DFT results

Mn₄P₃ (C2/m, no. 12) / DFT (PBEsol) (remark: doubtful: the run may have ended in a false, metastable or unconverged electronic or spin state) / volume 11.5 Å³ per atom
Ba4AsS3 (Pm-3m), +1.2% biaxial strain in the (111) plane / PET-MAD-S 1.6 (machine-learned potential) / volume 34.6 Å³ per atom
MgCd3Zn2S6 (P3m1), -3% biaxial strain in the (11-20) plane, other dimensions held / HSE06 hybrid DFT / mean distance to the nearest neighbour 2.392 Å / shortest distance from Cd to its first shell of neighbours 2.468 Å / longest distance from Cd to its first shell of neighbours 2.492 Å
PuGa (P4/mmm, no. 123) / DFT (PBEsol) (remark: not the ground state) / density 13.18 g/cm³ / mean distance to the nearest neighbour 2.987 Å / lattice constant a 2.987 Å / lattice constant c 4.431 Å / shortest distance from Ga to another atom 2.987 Å
TiNbNi₂Cu₂ (P3̄m1, no. 164) / DFT (PBEsol) / volume 12.7 Å³ per atom
RuPt (Pmma), on the lattice of FePt / optB88-vdW / calculated band gap 0.00 eV
C4H12Br4FeP (F-43m), at 2 GPa / r²SCAN+D3(BJ) / net magnetic moment 0.23 μB per atom
Co₃CuAl₂ (P3m1, no. 156), at a pressure of 4.5 GPa / v2-sregTM / density of states within about 0.2 eV of the Fermi level 0.644 states/eV per atom / spin polarisation near the Fermi level -34.64 % / largest spin moment on one atom 1.441 μB
calcium fluoride hydride (CaHF) (Pmmn, no. 59) / B1WC / calculated band gap 3.69 eV
Y6Al3O2 (I4/mmm) / DFT-LDA (remark: doubtful: it includes the strain energy of another functional's geometry) / formation energy -1.36 eV per atom
Hf₂TiGeO₈ (Cmmm, no. 65) / WC / calculated band gap 1.66 eV
Ca₂AlGaSn₂H₂ (P3m1, no. 156) / MACE-MPA-0 (machine-learned potential) / lowest optical phonon at the zone centre (negative if imaginary) 42.03 cm⁻¹
WO3 (Pbcn), at 4 GPa / HSE06 hybrid DFT (remark: doubtful: the result may have an error that comes from the set-up or the analysis) / hole mass (harmonic mean over directions) 1.838 m_e
K₂PdMg₂Cl₈ (C2/m, no. 12) / DFT (PBEsol) / volume 24.3 Å³ per atom
Cr3WTi2C6 (C2/m), -4.5% uniaxial strain along [010], other dimensions held / BEEF-vdW / net magnetic moment 0.33 μB per atom
MnCoPd₂Ni₂ (P2/m, no. 10), -0.75% strain applied along the [010] axis / PBEsol+DMFT / largest lasting moment of a d shell in the paramagnet 3.613 μB / largest instantaneous moment of a d shell 3.760 μB